DFT results

Compound  Symmetry  Case  Functional  Result
Li₂SnI₄  #12  -  HSE06 hybrid DFT  computed E_gap 2.81 eV
MgHgZn2O4  P3m1  -  HSE03  mean atomic volume 13.1 Å^3/atom
Co3GeAl2  P4/mmm  -  HSEsol  single-crystal elastic constant C13 123.1 GPa; single-crystal elastic constant C33 288.0 GPa; single-crystal elastic constant C44 102.1 GPa; largest single-site spin moment (m_max) 0.898 μ_B; Poisson's ratio νH in the Hill approximation 0.269; polycrystalline longitudinal sound velocity 6.464 km s⁻¹
Zr₂CoSi₂  #12  -1% axial strain in the [100] direction  r2SCAN meta-GGA  mean atomic volume 15.8 Å^3/atom